r²SCAN run on Mn8 Sc3 Ta1 (space group P1, triclinic) finished: elastic constant (C24) = 3.2 GPa, elastic constant (C25) = -1.2 GPa, elastic constant (C26) = -4.2 GPa, elastic constant (C34) = -7.9 GPa, elastic constant (C35) = 1.7 GPa, elastic constant (C36) = -3.0 GPa
r2SCAN+U+rVV10 run on Br6 Pa1 Ti1 (space group C2/m, monoclinic) finished: energy above hull = 27 meV/atom, density = 4.93 g/cm³, formation energy with spin-orbit coupling = -1.571 eV/atom